Simulation summary

- bulk SnO₂ (P42/mnm) in which W substitutes for 6.25 mol% of the Sn (dopant density 1.7×10²¹ cm⁻³), periodic dopants in the neutral charge state, lattice vectors of the r2SCAN-relaxed undoped host, spin-orbit effects omitted: LAK on r²SCAN geometries (remark: not checked against measurements; dopant states pin the Fermi level, so the carrier count is an estimate) calculated mean energy of the majority-spin W d level in the gap (above the valence band edge) 1.97 eV, calculated bottom of the majority-spin W d level in the gap (above the valence band edge) 1.86 eV, calculated top of the majority-spin W d level in the gap (above the valence band edge) 2.03 eV, filling of the majority-spin W d level in the gap 100 %, share on W of the majority-spin W d level in the gap 73 %
- R3m InGaZnO₄ with 11.1% of the Ga atoms replaced by W (1.4×10²¹ cm⁻³), crystalline, Ga and Zn in distinct layers, ordered neutral dopants, lattice constants fixed at pristine r2SCAN values, dopant site symmetry m, SOC neglected: HSE06 on r²SCAN geometries (remark: not checked against measurements; another form is close in energy, and other methods may prefer it) calculated mean energy of the majority-spin W d level in the gap (above the valence band edge) 2.63 eV, calculated bottom of the majority-spin W d level in the gap (above the valence band edge) 2.61 eV, calculated top of the majority-spin W d level in the gap (above the valence band edge) 2.66 eV, filling of the majority-spin W d level in the gap 100 %, share on W of the majority-spin W d level in the gap 72 %